At the DFT-r2SCAN level, RuNi2Al2Ge [No. 139] shows a mass per unit volume of 7.730 g/cc, a ⟨dNN⟩ of 2.513 Å, a unit cell dimension a of 4.182 Å, a unit cell dimension c of 16.95 Å, an average distance between Al and its 14 nearest neighbours of 2.685 Å and an average distance between Ge and its 14 nearest neighbours of 2.702 Å.
At the DFT-PBEsol level, BaAl4Ge2Si [P4/mmm] shows a mass per unit volume of 4.064 g/cc, a ⟨dNN⟩ of 2.693 Å, a unit cell dimension a of 4.341 Å, a unit cell dimension c of 9.077 Å and a mean bond length between the Al site and its 4 nearest neighbours of 2.578 Å.
According to DFT-r2SCAN, SrNi2P2 [No. 139] has a mass per unit volume of 5.275 g/cc, a ⟨dNN⟩ of 2.429 Å, a unit cell dimension a of 3.886 Å, a unit cell dimension c of 11.13 Å and a mean bond length between the Ni site and its 4 nearest neighbours of 2.230 Å.
According to DFT-PBEsol, Ba2N [No. 129] has a mass per unit volume of 3.747 g/cc, a unit cell dimension a of 5.045 Å and a unit cell dimension c of 10.05 Å.
According to DFT-PBEsol, As2Te5 [No. 43] has a mass per unit volume of 5.037 g/cc, a ⟨dNN⟩ of 2.650 Å, a unit cell dimension a of 11.63 Å, a lattice parameter b of 25.54 Å and a unit cell dimension c of 6.993 Å.
According to DFT-r2SCAN, WTaTiC3 [No. 174] has a mass per unit volume of 11.38 g/cc, a ⟨dNN⟩ of 2.204 Å, a unit cell dimension a of 5.184 Å, a unit cell dimension c of 2.815 Å and a mean bond length between the Ta site and its 6 nearest neighbours of 2.245 Å.
At the DFT-r2SCAN level, HfCuPd3Zn [No. 160] shows a mass per unit volume of 11.13 g/cc, a ⟨dNN⟩ of 2.600 Å, a unit cell dimension a of 5.260 Å, a unit cell dimension c of 11.71 Å and a mean bond length between the Pd site and its 6 nearest neighbours of 2.577 Å.
According to DFT-r2SCAN, CaAgMgSi2 [No. 119] has a mass per unit volume of 3.827 g/cc, a ⟨dNN⟩ of 2.630 Å, a unit cell dimension a of 4.234 Å, a unit cell dimension c of 11.05 Å and a mean bond length between the Mg site and its 4 nearest neighbours of 2.659 Å.
At the DFT-r2SCAN level, Hf2CuB2 [No. 65] shows a mass per unit volume of 11.60 g/cc, a ⟨dNN⟩ of 2.198 Å, a unit cell dimension a of 3.134 Å, a lattice parameter b of 11.62 Å, a unit cell dimension c of 3.477 Å and a mean bond length between the Hf site and its 6 nearest neighbours of 2.492 Å.
At the DFT-r2SCAN level, Y2Si3Al3 [No. 47] shows a mass per unit volume of 3.867 g/cc, a ⟨dNN⟩ of 2.899 Å, a unit cell dimension a of 4.193 Å, a lattice parameter b of 4.336 Å, a unit cell dimension c of 8.101 Å and a mean bond length between the Si site and its 12 nearest neighbours of 2.959 Å.
According to r2SCAN+rVV10, In2ZrCl6 [No. 164] has a mass per unit volume of 3.636 g/cc, a ⟨dNN⟩ of 2.639 Å, a unit cell dimension a of 7.021 Å, a unit cell dimension c of 5.708 Å and an average distance from the Cl site to its first coordination shell of 2.467 Å.
According to DFT-r2SCAN, SnO2 [No. 154] has a mass per unit volume of 4.987 g/cc, a ⟨dNN⟩ of 1.946 Å, a unit cell dimension a of 5.275 Å, a unit cell dimension c of 6.246 Å and an average distance between Sn and its 4 nearest neighbours of 1.952 Å. Experimentally, SnO2 (P42/mnm) has a density of 6.95 g/cm³ (298 K).
At the DFT-r2SCAN level, Ta5W3N8 [C2/m] shows a mass per unit volume of 15.56 g/cc, a ⟨dNN⟩ of 2.206 Å, a unit cell dimension a of 9.910 Å, a lattice parameter b of 5.776 Å, a unit cell dimension c of 5.849 Å and a conventional unit cell angle β of 90.13 deg.
According to DFT-r2SCAN, Mg2Mn2Ti [No. 139] (remark: doubtful) has a mass per unit volume of 3.834 g/cc, a ⟨dNN⟩ of 2.778 Å, a unit cell dimension a of 3.234 Å, a unit cell dimension c of 17.10 Å and a mean bond length between the Mn site and its 12 nearest neighbours of 2.911 Å.
According to DFT-r2SCAN, La4PdPtSi6 [No. 5] has a mass per unit volume of 6.491 g/cc, a ⟨dNN⟩ of 2.659 Å, a unit cell dimension a of 6.030 Å, a lattice parameter b of 14.45 Å, a unit cell dimension c of 6.028 Å and a conventional unit cell angle β of 92.01 deg.
At the DFT-r2SCAN level, In2AlP2As [No. 8] shows a mass per unit volume of 4.405 g/cc, a ⟨dNN⟩ of 2.465 Å, a unit cell dimension a of 21.39 Å, a lattice parameter b of 4.122 Å, a unit cell dimension c of 7.137 Å and a conventional unit cell angle β of 109.4 deg.
According to DFT-r2SCAN, B5P2AsSb2 [No. 160] has a mass per unit volume of 4.940 g/cc, a ⟨dNN⟩ of 2.042 Å, a unit cell dimension a of 3.454 Å, a unit cell dimension c of 42.40 Å and a mean bond length between the B site and its 4 nearest neighbours of 2.119 Å.
At the DFT-HSE06 level, Cu2Al2TeSeS2 [No. 1] shows a mass per unit volume of 4.361 g/cc, a ⟨dNN⟩ of 2.346 Å, a unit cell dimension a of 5.589 Å, a lattice parameter b of 5.611 Å, a unit cell dimension c of 6.705 Å and an average distance between S and its 4 nearest neighbours of 2.312 Å.
At the DFT-r2SCAN level, ScAlB2N4 [Pm] shows a mass per unit volume of 3.507 g/cc, a ⟨dNN⟩ of 1.680 Å, a unit cell dimension a of 4.557 Å, a lattice parameter b of 2.923 Å, a unit cell dimension c of 5.318 Å and a conventional unit cell angle β of 90.52 deg.
At the DFT-r2SCAN level, LiBeP [P63/mmc] shows a mass per unit volume of 1.850 g/cc, a ⟨dNN⟩ of 2.325 Å, a unit cell dimension a of 3.619 Å, a unit cell dimension c of 7.424 Å and a mean bond length between the P site and its 3 nearest neighbours of 2.090 Å. Experimentally, LiBeP (anti-PbFCl type, P4/nmm) has a density of 1.98 g/cm³.
According to DFT-r2SCAN, NbZr3C4 [No. 47] has a mass per unit volume of 6.854 g/cc, a ⟨dNN⟩ of 2.305 Å, a unit cell dimension a of 3.286 Å, a lattice parameter b of 4.642 Å, a unit cell dimension c of 6.586 Å and a mean bond length between the Zr site and its 6 nearest neighbours of 2.334 Å.
At the DFT-r2SCAN level, PdIn [No. 221] shows a mass per unit volume of 10.54 g/cc, a ⟨dNN⟩ of 2.829 Å, a unit cell dimension a of 3.267 Å and a minimum nearest-neighbour distance for Pd of 2.829 Å. When it is measured, a = 3.22 Å (CsCl type).
At the DFT-r2SCAN level, BaSrGa2Si2 [No. 25] shows a mass per unit volume of 4.586 g/cc, a ⟨dNN⟩ of 2.768 Å, an average distance between Sr and its 12 nearest neighbours of 3.466 Å and an average distance between Ba and its 12 nearest neighbours of 3.479 Å.
According to DFT-r2SCAN, AlGeSb [No. 164] has a mass per unit volume of 4.414 g/cc, a ⟨dNN⟩ of 2.602 Å, a unit cell dimension a of 4.264 Å, a unit cell dimension c of 10.58 Å and a mean bond length between the Al site and its 4 nearest neighbours of 2.635 Å.